DFT results

With SevenNet-0 (machine-learned potential), we obtain for Ga2YZn2 (space group No. 129) a lowest zone-center optical phonon frequency (negative if imaginary) of 36.24 1/cm.